Calculated properties

the third transition state in the aqueous cleavage of the B-O bond of B(OH)2-OSi(OH)3 (a cluster model of borosilicate glass) by HF, 6 further explicit waters, etchant at 1 mol/L, associative path; at this point: B-O breaks by ωB97M-V/SMD//B3LYP-D4 -> B-O WBO (bond to leaving group) 0.29, q<sub>IAO</sub>(central B) 0.99 e, leaving-oxygen IAO charge -0.83 e